{"formula": "V4SiSe8", "sg": "F-43m, no. 216", "xc": "DFT (r2SCAN)", "shortest Si–Se bond length [Å]": 2.34, "shortest V–Se bond length [Å]": 2.44}
{"formula": "α-AuSe", "sg": "C2/m", "experimental value": "AuSe (monoclinic, C2/m): formation enthalpy -7.9 kJ/mol (298 K)", "xc": "r2SCAN+rVV10", "formation energy [eV/atom]": -0.09}
{"formula": "BaZrWO6", "sg": "P-31c, no. 163", "case": "at a temperature of 300 K", "xc": "DFT (r2SCAN)", "a-axis κph within one 100 nm crystallite [W/(m K)]": 2.3, "intragrain lattice thermal conductivity along b for a grain size of 100 nm [W/(m K)]": 2.3, "intragranular κ_lat along the c axis (grain size 100 nm) [W/(m K)]": 1.2}
{"formula": "V2SiO4", "sg": "Fd-3m", "xc": "r2SCAN+U and HSE06", "highest polar LO phonon frequency [1/cm]": 946}
{"formula": "FeN2F2", "sg": "C2/m, no. 12", "xc": "r2SCAN+rVV10 and HSE06", "highest polar LO phonon frequency [1/cm]": 455}
{"formula": "WMo3Te4S4", "sg": "P-6m2", "case": "at 600 K", "xc": "r2SCAN+rVV10", "median mean free path of heat-carrying phonons [nm]": 81, "median phonon group velocity (heat-carrying modes) [km s⁻¹]": 2.7, "median relaxation time of heat-carrying phonons [ps]": 20}
{"formula": "Ca4Bi6O13", "sg": "Amm2, no. 38", "xc": "DFT (r2SCAN)", "high-frequency dielectric constant": 4.98, "ε_ion": 23.9, "refractive index (RI)": 2.23, "optical anisotropy Δn": 0.210, "optical reflectivity at photon energies below Eg": 0.145, "electronic polarisability [Å³ per formula unit]": 51.1}
{"formula": "Ca2GaGeN", "sg": "P21/m, no. 11", "xc": "r2SCAN + spin-orbit coupling", "remark": "The undoped crystal's own electrons and holes change the coefficient by 10 μV/K or more up to 10¹⁹ per cm³ at 300 K, up to 10¹⁹ at 600 K and up to 10²⁰ at 900 K, and the second set's often at heavier doping and lower temperature too. Those values hang on the gap, and on giving electrons and holes the same relaxation time. r2SCAN usually makes a gap too narrow. HSE06 gives these bands a gap of 0.42 eV", "intrinsic Seebeck coefficient along the direction of highest electrical conductivity at 300 K [μV K⁻¹]": 188, "intrinsic Seebeck coefficient along the direction of highest electrical conductivity at 600 K [μV K⁻¹]": 145, "intrinsic Seebeck coefficient along the direction of highest electrical conductivity at 900 K [μV K⁻¹]": 136, "zero-doping Seebeck coefficient at 300 K in the second most conductive principal direction [μV K⁻¹]": -218, "zero-doping Seebeck coefficient at 600 K in the second most conductive principal direction [μV K⁻¹]": -170, "zero-doping Seebeck coefficient at 900 K in the second most conductive principal direction [μV K⁻¹]": -145}
{"formula": "Ca2MgNpN4", "sg": "I4/mmm, no. 139", "xc": "DFT (r2SCAN)", "root-mean-square displacement of calcium along the c axis at 298 K [Å]": 0.070, "Ca RMS displacement ⊥ c at 298 K [Å]": 0.065, "root-mean-square displacement of magnesium along the c axis at 298 K [Å]": 0.148, "Mg RMS displacement ⊥ c at 298 K [Å]": 0.088, "root-mean-square displacement of neptunium along the c axis at 298 K [Å]": 0.056, "Np RMS displacement ⊥ c at 298 K [Å]": 0.053}
{"formula": "MgNi3F8", "sg": "R-3m, no. 166", "case": "at a temperature of 600 K", "xc": "r2SCAN+U+rVV10", "50% thermal conductivity accumulation frequency [1/cm]": 91, "90% thermal conductivity accumulation frequency [1/cm]": 209}
{"formula": "RbCeSe2", "sg": "R-3m, no. 166", "xc": "r2SCAN+rVV10", "isochoric specific heat capacity (298 K) [J g⁻¹ K⁻¹]": 0.254}
{"formula": "Cu2Cr3GeS8", "sg": "R-3m, no. 166", "xc": "DFT (r2SCAN)", "root-mean-square displacement of sulfur along the c axis at 298 K [Å]": 0.077, "S RMS displacement ⊥ c at 298 K [Å]": 0.078}